{"compound": "a-InGaZnO4 cooled at a rate of 270 × 10¹² K/s", "system": "O atom (bonded to 3 In; 2.89 Å from the defect) at an O vacancy holding one H (charge +1; as H on metal; the missing O was bonded to 2 In and 2 Zn; nearest metals Zn at 1.7 Å, Zn at 2.0 Å, In at 2.1 Å, In at 3.0 Å and In at 3.5 Å)", "method": "HSE06 on r2SCAN geometries", "remark": "such values missed their lab check; a learned potential made the glass", "C_Q (e²qQ/h) of ¹⁷O [MHz]": 7.00}